compound, space group, method, electron effective mass [mₑ]
Fr2LiGaF6, P-3m1, r2SCAN, 0.43